Calculated properties

Formula	Space group	Functional	Resistivity–mean free path product in the basal plane [10⁻¹⁶ Ω m²]	ρλ along the c-axis [10⁻¹⁶ Ω m²]
AgCu2Al	P-6m2	r²SCAN	7.843	8.675